Crystal	System	Method	Remark	C_Q(¹⁷O) [MHz]
InGaZnO₄ with an amorphous structure	O atom (bonded to 3 In and 1 Ga; 2.72 Å from the defect) at interstitial H (charge -1; as a hydroxyl; nearest metals Zn at 2.5 Å, Ga at 2.6 Å, Ga at 2.6 Å, Zn at 2.7 Å and In at 3.0 Å)	LAK on r2SCAN geometries	such values missed their lab check; a learned potential made the glass; it may ionize in a larger cell; metals trap two of the electrons, and in HSE06 such forms are almost never as stable as charge +1; includes a lasting rearrangement of the glass	1.45